DFT results

When Ti3Ir4In in P4/mmm is calculated with PBEsol+DMFT, the largest long-lived d-shell local moment in the paramagnetic state is 0.103 Bohr magnetons and the maximum instantaneous local moment of a d shell is 1.551 Bohr magnetons.
We ran MS-B86bl on tetragonal Al4Ni3Ru2Ti in P4mm, tetragonal and found that its electronic density of states near the Fermi level (within about 0.2 eV) is 0.515 states/eV per atom.
When the rhombohedral In3Se(10-10) surface in R-3m, rhombohedral (5.7 Å film) is calculated with r2SCAN+D3(BJ) (remark: doubtful), the work function φ is 3.93 eV.
When the (110) surface of TiV5 in C2/m (14.5 Å film) is calculated with LDA, the electronic density of states near the Fermi level (within about 0.2 eV) is 1.491 states/eV per atom.
We ran r²SCAN on tetragonal AuTi2 in I4/mmm, tetragonal and found that its lattice parameter along the a axis is 3.013 angstrom, its cell length c is 11.22 angstrom, its ρ is 9.541 g/cm^3, its nearest-neighbor distance averaged over all atoms is 2.825 angstrom and its shortest interatomic distance is 2.814 angstrom.
We ran HISS on Fe_Pt (next to 3 Hf, 1 In and 8 Pt) in monoclinic InPt4Hf in P21/m, monoclinic (1 in 16) and found that its electronic density of states near the Fermi level (within about 0.4 eV) is 0.226 states/eV per atom, its spin polarization P close to the Fermi level is -10.97 %, its total spin moment m_s of the cell is 3.733 Bohr magnetons and its maximum local spin moment is 3.547 Bohr magnetons.
When the (100) surface of TiSbTe in Immm (11.1 Å film) is calculated with r2SCAN+SOC, the electronic density of states near the Fermi level (within about 0.2 eV) is 0.450 states/eV per atom.
We ran r²SCAN on a neutral Ru-on-Se antisite in RuSe2 in Pa-3 (24-atom cell, Se-rich) and found that its E_form is 4.91 eV.
We ran HSE06 on the (10-10) surface of Sc3RhCu2 in P-3m1 (11.8 Å film) and found that its calculated band gap is 0.00 eV.
We ran GGA-PBEsol on Si_As in triclinic Sr2SbSnAs in P-1, triclinic (1 in 6) and found that its ΔE_sub is 2.23 eV.
When Ag_Cr in L12 Pt3Cr in Pm-3m, cubic (1 in 8) is calculated with BLYP (remark: doubtful), the total spin moment m_s of the cell is 18.23 Bohr magnetons.
We ran GGA-PBEsol on the tetragonal Ta5Ti2(100) surface in I4/mmm, tetragonal (6.5 Å film) and found that its electronic density of states near the Fermi level (within about 0.2 eV) is 1.206 states/eV per atom.
When a neutral Te-on-Ag antisite in RbAg3Te2 in P-3m1 (36-atom cell) is calculated with vdW-DF2 (remark: doubtful), the total spin moment m_s of the cell is 0.449 Bohr magnetons and the maximum local spin moment is 0.074 Bohr magnetons.
We ran LDA on Cu substituting for Ru in VRuCoSi3 in R3m (1 in 4) and found that its electronic density of states near the Fermi level (within about 0.4 eV) is 0.593 states/eV per atom.
When a neutral Se interstitial in Pb7S5SeTe in Imm2 (28-atom cell, from the pure elements) is calculated with optB88-vdW (remark: doubtful: it includes the strain energy of another functional's geometry), the E_form is 1.63 eV.
When rhombohedral AlLaS3 in R-3c, rhombohedral is calculated with LDA, the atomic volume is 19.5 Å3/atom.
We ran HSE06+D3(BJ) on rhombohedral Th2S2SeH2 in R-3m, rhombohedral (remark: doubtful) and found that its orientationally averaged effective hole mass (harmonic average) is 1.045 m_0.
When Zn_Al in monoclinic AlIn3As2Sb2 in C2, monoclinic (1 in 5) is calculated with PBEsol+D3(BJ) (remark: doubtful: it includes the strain energy of another functional's geometry), the ΔE_sub is 0.65 eV.
When Pd_Sn in tetragonal AZTS in I-42m, tetragonal (1 in 4) is calculated with HSE06, the calculated energy of the lowest unoccupied state relative to the highest occupied state is 0.000 eV.
When Sc3HfCu2 in P4mm is calculated with GGA-PBEsol, the softest optical mode frequency at q = 0 (negative if unstable) is 75.27 cm⁻¹.
We ran r²SCAN on the (11-20) surface of Nb3VGa2C2 in P3m1 (4.6 Å film) and found that its electronic density of states near the Fermi level (within about 0.2 eV) is 0.495 states/eV per atom.
When Se_S (next to 1 Cd and 3 Mo) in Chevrel-type CdMo6S8 (1 in 16) is calculated with r2SCAN+D3(BJ), the electronic density of states near the Fermi level (within about 0.4 eV) is 0.510 states/eV per atom.
When the tetragonal RhLaPF(100) surface in P4/nmm, tetragonal (7.8 Å film) is calculated with r²SCAN, the electronic density of states near the Fermi level (within about 0.2 eV) is 0.315 states/eV per atom.
When the monoclinic ZnCaAs(001) surface in C2/m, monoclinic (12.7 Å film) is calculated with SG4 (remark: doubtful: it includes the strain energy of another functional's geometry), the surface energy per unit area is 0.45 J/m2.